When gaseous Co(tBu-amd)2 (from the crystal with space group Aea2, 2 formula units per primitive cell) is calculated with rev-vdW-DF2, the total dipole moment μ_tot is 0.01 D and the lowest harmonic frequency ω_min is 11 cm^-1.

When gaseous Pt(CH3O)2(cod) (cod: 1,5-cyclooctadiene) is calculated with ωB97X-D3(BJ), the μ_tot is 5.54 D.

When gaseous Yb(C11H24N3)(C5H5)2 (C11H24N3 has SMILES CC(C)[N-]C(=NC(C)(C)C)NC(C)C) (from the crystal with space group Pbca, 8 formula units per primitive cell) is calculated with rev-vdW-DF2, the total dipole moment μ_tot is 4.11 D, the mean Yb–N bond distance is 2.267 angstrom and the mean Yb–C bond distance is 2.616 angstrom.

We ran ωB97X-D3(BJ) on gaseous MoO2(SiHCl2)I (remark: a species has a lower, rearranged form) and found that its μ_tot is 1.06 D.